DFT results

| crystal | symmetry | system | theory | remark | E_surf [J/m²] |
|---|---|---|---|---|---|
| TiZrC2 | P4/mmm, no. 123 | (110) surface plane, 9.1 Å thick film | MACE-MPA-0 (machine-learned potential) | - | 2.01 |
| BiPb | P2_1/m, no. 11 | (010) surface plane, 17.9 Å thick film | PET-OMAD-S (machine-learned potential) | doubtful | 0.38 |
| Al5Ni4Co | P4/mmm, no. 123 | (110) surface plane, 6.0 Å thick film | SevenNet-0 (machine-learned potential) | - | 1.35 |
| HfO2 | P42/nmc | (100) surface, 8.9 Å film | r2SCAN+D3(BJ) | - | 1.95 |
| VSe | P63/mmc | (10-10) surface, 12.7 Å film | SevenNet-l3i5 (machine-learned potential) | - | 0.53 |
| InLi3 | Fm-3m, no. 225 | (110) surface plane, 9.4 Å thick film | PBE | - | 0.64 |
| Cu2SrSb2 | P4/nmm, no. 129 | (100) surface plane, 6.8 Å thick film | optB88-vdW | doubtful: it includes the strain energy of another functional's geometry | 0.65 |
| AlInAsSb | R3m, no. 160 | (11-20) surface plane, 7.8 Å thick film | r²SCAN | doubtful: it includes the strain energy of another functional's geometry | 0.38 |
| PdAl2 | Fm-3m | (311) surface, 7.1 Å film | LDA | doubtful: it includes the strain energy of another functional's geometry | 1.78 |
| PbLiOI | C2/m, no. 12 | (010) surface plane, 4.1 Å thick film | r2SCAN+rVV10 | doubtful: it includes the strain energy of another functional's geometry | 0.32 |
| Ga5P3As2 | I-4m2, no. 119 | (100) surface plane, 7.9 Å thick film | PBE+D4 | doubtful: it includes the strain energy of another functional's geometry | 0.95 |
| SnHfS4 | I4_1/a, no. 88 | (110) surface plane, 8.8 Å thick film | SevenNet-l3i5 (machine-learned potential) | - | 0.24 |